{"formula": "monoclinic magnesium metasilicate", "sg": "C2/m, no. 12", "observed": "MgSiO3 (I): formation enthalpy = -1548.9 kJ/mol (298.15 K, HF solution calorimetry)", "xc": "vdW-DF", "remark": "doubtful: it includes the strain energy of another functional's geometry", "ΔHf [eV atom⁻¹]": -2.85}
{"formula": "rhombohedral ordered Ge0.1Si0.9", "sg": "R3m, no. 160", "case": "P_Si (site 9 of 9), 1-in-36 replacement", "xc": "LDA", "energy of substitution [eV]": 0.07}
{"formula": "wurtzite InN", "sg": "P63mc", "case": "(10-10) surface, 12.3 Å film", "xc": "GGA-PBEsol", "valence band maximum below the vacuum level [eV]": 5.16}
{"formula": "marcasite iron ditelluride (010) surface", "case": "12.5-Å-thick slab", "xc": "GGA-PBE", "remark": "doubtful", "work function Φ [eV]": 4.73}
{"formula": "ZrSnS4", "sg": "P2/m", "case": "sheet, 3 layers", "xc": "r2SCAN+rVV10", "valence band maximum below the vacuum level [eV]": 6.91}
{"formula": "monoclinic Ag1 Cs2 Cu1 O2 (010) surface", "sg": "C2/m, no. 12", "case": "11.8-Å-thick slab", "xc": "GGA-PBE", "conduction band minimum below the vacuum level [eV]": 1.53}
{"formula": "monoclinic Bi1 Sb1 Se1 Te2", "sg": "P21/m, no. 11", "case": "sheet, layer count 2", "xc": "LDA", "valence band maximum below the vacuum level [eV]": 5.07}
{"formula": "tetragonal Mg4 P4 Pb1 Sn1", "sg": "I-42m, no. 121", "xc": "r²SCAN", "calculated electronic band gap [eV]": 0.00}
{"formula": "rhombohedral ordered MgAl0.5In1.5S4", "sg": "R-3m, no. 166", "xc": "GGA-PBE", "calculated electronic band gap [eV]": 1.66}
{"formula": "cobalt monoaluminide", "case": "(110) film, ~8 Å thick, outermost Al replaced by Fe", "xc": "GGA-PBEsol", "net magnetic moment μ [μB/atom]": 1.18}
{"formula": "triclinic Re1 W6", "sg": "P-1, no. 2", "case": "Mo_Re, 1-in-4 replacement", "xc": "GGA-PBEsol", "energy of substitution [eV]": -0.30}
{"formula": "1T-tantalum(IV) selenide", "sg": "P-3m1, no. 164", "case": "sheet, layer count 2", "xc": "LDA", "DOS within ~0.2 eV of EF [states/eV per atom]": 0.536}